Computed values

* Ge(111), H-capped at every top Ge atom, with Cl in place of 7.2 H per nm², reaction H(surface) + 1/2 Cl2(g) → Cl(surface) + 1/2 H2(g), 1.25 nm² cell: RPBE//r2SCAN+rVV10 (remark: r2SCAN+rVV10 missed its lab check on metals) mean reaction energy (from zero up to this coverage) -1.30 eV